First-principles data

Compound; Space group; Functional; Energy of formation [eV per atom]
hexagonal Mg3Ti2B10; #191; r²SCAN; -0.55
triclinic Mg2ZnTeO6; #1; PBE0; -1.91
hexagonal Rb2NaAs; #194; r²SCAN; -0.47
hexagonal Na2MgPb; #194; r2SCAN+rVV10; -0.23